Calculated properties

1. dissociation of adsorbed CH2CHCO into adsorbed CH2CCO and H on Rh(111): r2SCAN+rVV10//rev-vdW-DF2 (remark: not checked against measurements; the slab's lower magnetic state isn't used) Δ_rE for separately adsorbed species 0.27 eV
2. RuOCl2⁺ formation from gas-phase RuO2Cl2 (e⁻ + RuO2Cl2 → RuOCl2⁺ + O + 2e⁻): ωB97M-V//ωB97X-D3(BJ) (remark: not checked against measurements) 0 K thermochemical limit for the reaction 13.37 eV
3. gaseous GaH3(NMe3), name: trihydrido(trimethylamine)gallium: binary-encounter-Bethe (BEB) theory on Hartree-Fock orbitals with an ωB97M-V threshold (remark: not checked against measurements) electron-impact ionisation rate coefficient for Maxwellian electrons at kT = 2 eV 3.9e-16 m³/s, electron-impact ionisation rate coefficient for Maxwellian electrons at kT = 3 eV 3e-15 m³/s, electron-impact ionisation rate coefficient for Maxwellian electrons at kT = 5 eV 1.9e-14 m³/s, electron-impact ionisation rate coefficient for Maxwellian electrons at kT = 10 eV 9.8e-14 m³/s
4. an O vacancy near the interface of amorphous SiO2 on amorphous InGaZnO4, 1.6 Å into the amorphous SiO2 from interface 1, total charge +1, reaction: H in the O vacancy → the vacancy + H on a nearby anion: HISS + transition-state theory with a kT/h prefactor (remark: one path at one site in one model; may include a change elsewhere in the stack; not checked against measurements) log₁₀ of the forward reaction rate (s⁻¹) including zero-point energy at 125 °C -14.9, log₁₀ of the forward reaction rate (s⁻¹) including zero-point energy at 400 °C -3.3, log10 k_−1 (k_−1 in s⁻¹, reverse step, ZPE-corrected) at 125 °C -15.8, log10 k_−1 (k_−1 in s⁻¹, reverse step, ZPE-corrected) at 400 °C -3.8